{"formula": "InSbOF₅", "sg": "No. 12", "xc": "PW91", "calculated band gap [eV]": 0.54}
{"formula": "SnNbS₂Se₂", "sg": "No. 156", "case": "at 2 GPa", "xc": "LDA", "calculated band gap [eV]": 0.00}
{"formula": "ZrSSe", "case": "sheet", "xc": "HSE06@PBE", "calculated band gap [eV]": 1.51}
{"formula": "B₂NP", "sg": "No. 156", "case": "uniaxially strained by +3% along [0001], zero transverse strain", "xc": "HSEsol", "calculated band gap [eV]": 0.85}
{"formula": "ordered GeSb₂Se₀.₅Te₃.₅", "sg": "No. 8", "case": "uniaxial strain ε = -1.6% along [010]", "xc": "rVV10", "calculated band gap [eV]": 0.23}
{"formula": "ordered MoS₀.₅Se₁.₅", "sg": "No. 156", "xc": "HSE06", "calculated band gap [eV]": 1.15}
{"formula": "ordered In₀.₅Al₀.₅P", "sg": "No. 115", "case": "+1.6% biaxial strain parallel to (001)", "lab value": "In0.5Al0.5P (alloy, F-43m): smallest direct gap 2.61 eV (film, 6e+17 carriers per cm³, p-type cladding layer in laser structure, photoreflectance)", "xc": "PW91", "calculated band gap [eV]": 1.57}
{"formula": "Sc4IrPtGa2", "sg": "R-3m", "xc": "AM05", "calculated band gap [eV]": 0.00}
{"formula": "NaSb", "sg": "P63/mmc", "case": "started as NiAs type", "lab value": "NaSb (monoclinic, P21/c): band gap 0.8 eV (approximate)", "xc": "PBE", "calculated band gap [eV]": 0.00}
{"formula": "ordered W₀.₅Mo₀.₅O₃", "sg": "No. 99", "case": "at 3 GPa", "xc": "PBE0@PBE", "calculated band gap [eV]": 2.42}
{"formula": "GeSSe", "sg": "No. 5", "case": "ordered C2 structure", "xc": "HSE06", "calculated band gap [eV]": 2.69}
{"formula": "Sb2O3", "sg": "P-421c", "lab value": "Sb2O3 (phase not stated): band gap 4.2 eV", "xc": "r2SCAN", "calculated band gap [eV]": 2.69}